First-principles data

formula  symmetry  case  functional  work function [eV]
rhombohedral Cu2NiSr (11-20) surface  R3m  d_slab = 8.2 Å  HSE  3.18